Calculated properties

According to r2SCAN-D4/SMD//B3LYP-D4, the aqueous oxidation of the Ge-Ge bond of Ge(OH)2-Ge on an edge of a ten-atom cage cut from germanium and capped with H, as on a (100) face (a cluster model of germanium) by H2O2 (microsolvated by 3 additional waters, 1 mol/L etchant, concerted oxidation) (remark: this method missed its lab check; ωB97M-V's barriers for Ge and SiGe are far above those from measured etch rates) has a Gibbs free energy of activation ΔG‡ at 25 °C for the greatest climb from the reactants or any previously reached minimum of 85.8 kJ/mol and a log₁₀(k_TST/s⁻¹) per bond (25 °C, [etchant] = 1 M) of -2.2.
According to ωB97M-V/SMD//B3LYP-D4, the reaction in water in which H2O2, acting with the F⁻ anion, oxidizes the Si–Ge bond of Si(OH)3-GeH3 (a molecular model of SiGe) (stepwise oxidation by 1 molar preassociated etchant with 3 added explicit waters) (remark: this method missed its lab check; ωB97M-V's barriers for Ge and SiGe are far above those from measured etch rates) has a Gibbs free energy of activation ΔG‡ at 25 °C for the greatest climb from the reactants or any previously reached minimum of 49.2 kJ/mol and a common logarithm of the transition-state theory (TST) rate per bond per second with 1 molar pre-associated etchant at 25 °C of 4.2.
At the r2SCAN-D4/SMD//B3LYP-D4 level, the aqueous cleavage of the Si-Ge bond of SiH2-Ge on an edge of a ten-atom cage cut from silicon and capped with H, as on a (100) face, with Si elsewhere (a cluster model of SiGe) by HF (1 M etchant, 3 more waters treated explicitly, associative channel, distinct from the lowest-lying path found) (remark: this method missed its lab check; ωB97M-V's barriers for Ge and SiGe are far above those from measured etch rates) shows a Gibbs free energy of activation ΔG‡ at 25 °C for the greatest climb from the reactants or any previously reached minimum of 91.2 kJ/mol.
At the DLPNO-CCSD(T)/CBS//B3LYP-D4 plus ωB97M-V/SMD solvation level, the aqueous cleavage of the B-F bond of [BF3-F]⁻ by water (helped by HF) (3 further explicit waters, etchant at 1 mol/L, direct path with no adduct) (remark: this method missed its lab check) shows a Gibbs free energy of activation ΔG‡ at 25 °C for the greatest climb from the reactants or any previously reached minimum of 144.6 kJ/mol and a log₁₀(k_TST/s⁻¹) per bond (25 °C, [etchant] = 1 M) of -12.5.
According to PBE0-D3(BJ)/SMD//B3LYP-D4, the aqueous cleavage of the Si-O bond of Si(CH3)(OH)2-OSiH3 (a cluster model of a low-k organosilicate) by F⁻ (4 further explicit waters, etchant at 1 mol/L, associative path) (remark: this method missed its lab check) has a Gibbs free energy of activation ΔG‡ at 25 °C for the greatest climb from the reactants or any previously reached minimum of 63.3 kJ/mol and a log₁₀(k_TST/s⁻¹) per bond (25 °C, [etchant] = 1 M) of 1.7.
According to LC-ωPBE-D3(BJ)/SMD//B3LYP-D4, the aqueous-phase scission of the Si-C linkage by NH2O⁻ in the Si(OH)2F-CH3 cluster representing an organosilicate low-κ dielectric (1 M etchant, 3 more waters treated explicitly, associative channel, distinct from the lowest-lying path found) (remark: this method missed its lab check) has a Gibbs free energy of activation ΔG‡ at 25 °C for the greatest climb from the reactants or any previously reached minimum of 155.1 kJ/mol.
At the r2SCAN-D4/SMD//B3LYP-D4 level, attack by H2O2, with retention of its O–O bond, that ruptures the Ge–O bond of a Ge(OGeH3)(OH)2-OGeH3 cluster representing GeO2 in aqueous medium (extra explicit waters: 3, etchant: 1 M, mechanism: associative) (remark: this method missed its lab check) shows a Gibbs free energy of activation ΔG‡ at 25 °C for the greatest climb from the reactants or any previously reached minimum of 40.3 kJ/mol and a log₁₀(k_TST/s⁻¹) per bond (25 °C, [etchant] = 1 M) of 5.7.
According to ωB97M-V/C-PCM//B3LYP-D4, Zr-O bond breaking by acid hydrolysis (H3O⁺, aqueous) in the Zr(OH)3-OZr(OH)3 cluster model of ZrO2 (+1 explicit H2O, [etchant] = 1 M, hydrolytic route) (remark: this method missed its lab check; a structure keeps a stray imaginary mode; the metal has fewer neighbors than in many solids, so may react far more easily than its film; the metal may hold too few waters; with so few waters the barrier may be far off; ωB97M-V's barriers on metals are below measured ones; forms with a further bridge, which can be much lower, were left out) has a Gibbs free energy of activation ΔG‡ at 25 °C for the greatest climb from the reactants or any previously reached minimum of 74.9 kJ/mol and a log₁₀(k_TST/s⁻¹) per bond (25 °C, [etchant] = 1 M) of -0.3.